Calculations on an In atom (bonded to 6 O at 2.13 to 2.28 Å) (the higher in coupling of 2 such) in amorphous In-Zn-O with In:Zn = 5:1 (defect-free, quenched sample 5) with r²SCAN with semicore states (remark: such values missed their lab check, which had only other elements; a learned potential made the glass) yield a QCC C_Q for In-115 of 234 MHz.
Calculations on the vacancy-Zr pair (V_O–Zr_Y) in cubic yttrium oxide (in its lowest form at each charge) with DD-r²SCAN (remark: not checked against measurements) yield a (+/0) level relative to the valence band maximum of 5.67 eV, a rate of change with pressure of E_T − E_V for the (+1/0) level of 17 meV/GPa and a pressure coefficient of the depth of the (+1/0) charge transition level below the conduction band edge of 12 meV/GPa.
With rev-vdW-DF2//r²SCAN+rVV10, we obtain for the reaction O-H* + O-Ta(NMe2)4* → (O)2Ta(NMe2)3* + HNMe2 (later ligand exchange; following O-H* + Ta(NMe2)5 → O-Ta(NMe2)4* + HNMe2; the grafted Ta is bonded to two O and one OH of the surface) on monoclinic HfO2(001) bearing 7.6 bridging OH per nm² (hydroxylated) (1.06 nm² cell) (remark: not checked against measurements; other bonds change too) an E(separated products) − E(initial state) of -0.24 eV and a gaseous product desorption energy of 0.62 eV.
Calculations on a Ti substitutional on Hf in hafnon (hafnium silicate) (net spin 1 μB at charge -1 and 2 μB at charge -2) with DD-r²SCAN yield a generalised configuration coordinate offset ΔQ between the -1 and -2 charge states of 2.20 amu^½ Å and a maximum ionic displacement between the -1 and -2 charge states of 0.27 Å.
Calculations on an O atom (bonded to 3 Ga; 3.05 Å from the defect) at an O vacancy holding one H (charge -1; as H on metal; the missing O was bonded to 1 In and 2 Ga; nearest metals Ga at 1.7 Å, In at 1.8 Å, Ga at 2.2 Å, Ga at 3.2 Å and Ga at 3.3 Å) in amorphous In-Ga oxide (In:Ga = 1:5) with LAK on r²SCAN geometries (remark: such values missed their lab check; a learned potential made the glass; metals trap two of the electrons, and in HSE06 such forms are almost never as stable as charge +1) yield a ¹⁷O C_Q of 6.25 MHz.
Calculations on Al substituting for Cu at the coincidence interface of Al-terminated θ-CuAl2(001) with N-terminated WC-type TaN(0001) (substituting on the most compressed Cu site, one antisite atom per 1.08 nm², matched at 3:15 surface cells, rotated by 15°, TaN strained by 0.1% and -3.7%) with r²SCAN (remark: not checked against measurements; an idealized interface, with no sites tried inside the TaN) yield an E_seg vs. substitutional solute in bulk CuAl2 (E_seg < 0: segregation favored) of -0.14 eV.
Calculations on Br substituting for one Si atom at a depth of 2.8 Å in Si/Ti-terminated C54-TiSi2(131) (axes a < b < c) with BEEF-vdW on rescaled rev-vdW-DF2 geometries (remark: the same calculation in rev-vdW-DF2 missed its lab check on pure metals) yield a Br_Si defect formation energy with chemical potentials fixed by gas-phase HBr minus ½ H2 for Br and the elemental solid for Si of 2.24 eV and a seg. energy (ref. like site at depth 4.6 Å, negative favors this site) of 0.10 eV.
With ωB97M-V//r²SCAN+rVV10, we obtain for the ligand transfer F* + HCl → Cl* + HF, which hands Cl to a top La atom (originally bonded to 9 F) on LaF3(0001) (1.33 nm² cell) (remark: not checked against measurements) an energy of the deepest minimum found relative to the separated reactants of -0.97 eV and a ΔE_r from the lowest-energy bound state found to the separated products of 0.75 eV.
With LAK on r²SCAN geometries, we obtain for an O atom (bonded to 1 In and 3 Zn at 1.94 to 2.16 Å) in amorphous InGaZnO_x (In/Ga/Zn molar ratio 4/1/1) (defect-free, quenched sample 6) (remark: such values missed their lab check; a learned potential made the glass) a ¹⁷O C_Q of 2.33 MHz.
With r²SCAN+rVV10, we obtain for a 3-atom Rh cluster on bare monoclinic ZrO2(-111) (lowest heaped or upright form) a shortest Rh-Rh distance in the cluster of 2.40 Å, a min. distance to a surface oxygen atom of 2.07 Å, a Σq_Bader over the cluster atoms of 0.06 e, a Hirshfeld net spin population N↑ − N↓ of the cluster of 2.9 μ_B and a cluster–substrate binding energy excluding the relaxation of the detached cluster (positive = bound) of 4.62 eV.
With HSE06 on r²SCAN geometries, we obtain for a Zn atom (bonded to 3 O; to 4 O without the defect; 2.48 Å from the defect) at an O vacancy (charge 0; the missing O was bonded to 3 In and 1 Zn; nearest metals In at 2.0 Å, In at 2.1 Å, Zn at 2.5 Å, In at 2.7 Å and Zn at 2.9 Å) in amorphous In-Ga-Zn oxide (In:Ga:Zn = 3:1:1) (remark: such values missed their lab check; a learned potential made the glass; it may ionize in a larger cell) a zinc-67 quadrupolar coupling C_Q of 42.6 MHz.
Calculations on interstitial O near the interface of HfO2/SiO2 on Si(001) (0.8 Å into the Si from interface 1, the upper (001) face of Si against SiO2, bonded to 2 Si at charge 0, bonded to 2 Si at charge -2) with HSE (remark: one site in one model; shallow levels aren't counted; the defect moves or rebonds away from this site; its depth differs with its charge) yield a stable charge state at the Si VBM of 0.00 e and a thermodynamically stable charge state for E_F at the Si CBM of -2 e.
Calculations on the P interstitial in magnesium aluminate spinel with r²SCAN (remark: the guest may have taken a host atom's site; this charge state isn't settled) yield a phosphorus Bader net charge at a total defect charge of +5 of 3.87 e and a phosphorus Bader net charge at a total defect charge of -3 of -2.32 e.
Calculations on a Hf substitutional on Mg in rock-salt magnesium oxide (net spin 0 μB at charge +2 and 1 μB at charge +1) with HSE (remark: such energies were too low in their lab check) yield an E_opt (vertical), electron photoionization to the conduction band from charge +1 of 2.28 eV and a classical (Franck-Condon) emission energy for radiative hole capture at charge +1 of 4.26 eV.
With GGA-PBEsol, we obtain for randomly placed interstitial B atoms in RuAl (Pm-3m) (11.8 per 100 lattice sites) a typical spacing from one boron atom to the closest other boron atom of 3.64 Å, a typical shortest B–Al distance for each B atom of 2.01 Å, a typical shortest B–Ru distance for each B atom of 2.04 Å, a typical spacing from one aluminum atom to the closest other aluminum atom of 2.69 Å, a typical shortest Al–Ru distance for each Al atom of 2.53 Å and a typical spacing from one ruthenium atom to the closest other ruthenium atom of 2.91 Å.
Calculations on the reaction WOCl4(g) + CO(g) → W(s) + CO2(g) + 2 Cl2(g) with ωB97M(2) with measured sublimation enthalpies (remark: the same calculation in ωB97M-V missed its lab check) yield a 298 K reaction enthalpy of 4.54 eV.
With HSE06 on r²SCAN geometries, we obtain for a Ga atom (bonded to 5 O; 3.47 Å from the defect) at an O vacancy holding two H (charge +2; as one H on metal and a hydroxyl; the missing O was bonded to 4 Zn; nearest metals Zn at 1.8 Å, Zn at 2.1 Å, Zn at 2.7 Å, Zn at 2.9 Å and Ga at 3.5 Å) in amorphous In-Ga-Zn oxide (In:Ga:Zn = 1:3:6) (remark: such values missed their lab check; a learned potential made the glass) a ⁷¹Ga quadrupole coupling constant (C_Q) of 9.5 MHz.
Calculations on the band of the symmetric Ru-C stretch of CH bonded to two C and Ru (2 modes per cell) at the reacting site after the step RuCp2 → Ru(C5H5)* + C5H5* on bare Ru(0001) surface (1.0 nm² cell) with r²SCAN+rVV10 (remark: such values missed their lab check in r2SCAN+rVV10; the product may have lower forms) yield an ω_harm (intensity-weighted mean) of 306 1/cm and an ω_harm (D in place of H) of 301 1/cm.
Calculations on Cl-passivated Ge(100)-(2×1), one Cl per dimer atom, with 0.8 O per nm² adsorbed (1.28 nm² cell) with r²SCAN+rVV10 (remark: a rebuilt layer, which a real surface needn't reach) yield a Q_Bader (mean) of added O bound to 2 Ge of -1.24 e and a ⟨d(O–Ge)⟩ for added O bonded to 2 Ge of 1.777 Å.
With PBE0-D3(BJ)/SMD//B3LYP-D4, we obtain for OH⁻-mediated Sn–O bond scission in the SnO2 model cluster SnF3-OSn(OH)3 in water (3 further explicit waters, etchant at 1 mol/L, hydrolysis) (remark: this method missed its lab check; the change with temperature is unreliable; the metal has fewer neighbors than in many solids, so may react far more easily than its film; the metal may hold too few waters; ωB97M-V's barriers on metals are below measured ones; forms with a further bridge, which can be much lower, were left out) a log10 of the Eyring rate constant per bond (s⁻¹) at 80 °C and 1 M etchant of 2.7.
Calculations on an O atom (bonded to 3 Ga; 2.54 Å from the defect) at an O vacancy (charge +2; the missing O was bonded to 4 Ga; nearest metals Ga at 2.0 Å, Ga at 2.1 Å, Ga at 2.5 Å, Ga at 2.7 Å and Ga at 3.1 Å) in Ga2O3 (amorphous) with r²SCAN (remark: such values missed their lab check; a learned potential made the glass) yield a ¹⁷O C_Q of 6.32 MHz and a η (EFG) of 0.26.
With RPBE//r²SCAN+rVV10, we obtain for the reaction Zr* + 4 F* + 2 HI(g) → ZrF2I2(g) + 2 HF(g) at the added Zr atom (originally bonded to 6 F) on β-ZrF4(100) plus one ZrF4 formula unit (1.54 nm² cell) (remark: r2SCAN+rVV10 missed its lab check on which materials etch) an overall reaction energy, normalized per atom removed of 0.51 eV.
With PBEsol on rescaled r²SCAN geometries, we obtain for a free-standing 0.23 nm thick (112) film of Al3Hf (I4/mmm) (D022 structure, 1 atomic layer) (remark: this method missed its lab check on elements' work functions; the relaxation wasn't fully converged) a work function of 4.14 eV.
With r²SCAN ΔSCF on r²SCAN+rVV10 geometries, we obtain for a surface Zn atom (bonded to 3 O, and to F of the adsorbate; 1.0 Å below the adsorbate-free surface's top heavy atom; Zn-O 1.86 to 1.96 Å, Zn-adsorbate F 2.01 Å; one of 3 alike) beside the adsorbed product of the step WF5* → WF4* + F* (earlier: WF6 dissociates at its bond to F) on unfunctionalized (10-10) face of ZnO in the wurtzite structure (coverage 0.75 per nm²) (remark: its lab check passed, but had no case like this; its calibration, in a metal, may not carry over; the product may have lower forms) a Zn 2p3/2 core ionization energy (relative to the vacuum level of the surface with no adsorbate, calibrated using one experimental peak) of 1026.28 eV.